Calculated properties

Cu2CdVS2Se2 (Fmm2)
functional: DFT (r2SCAN)
lattice constant a: 7.933 Å
lattice constant b: 7.962 Å
lattice constant c: 10.72 Å
density: 5.025 g/cm³
mean distance to the nearest neighbour: 2.327 Å

orthorhombic Co4 Ge4 Zr3 (Immm, no. 71), -2.4% biaxial strain parallel to (001)
functional: DFT (r2SCAN)
lattice constant a: 3.737 Å
lattice constant b: 6.428 Å
lattice constant c: 13.09 Å
density: 8.450 g/cm³
mean distance to the nearest neighbour: 2.449 Å
shortest distance from Ge to its first shell of neighbours: 2.329 Å